First-principles data

Compound	Case	Theory	Remark	Isotropic ²⁹Si hyperfine coupling a [MHz]	Axial ²⁹Si hyperfine coupling b (A∥ = a + 2b) [MHz]
Si	C interstitial, charge +1, spin 1/2, about C2v symmetry, nucleus: Si with 4 Si at 2.34 to 2.36 Å, 6.77 Å from the atom with the most spin, mean of 4 alike	r2SCAN on HSE06 geometries	the isotropic part lacks core polarization	-4.10	-0.22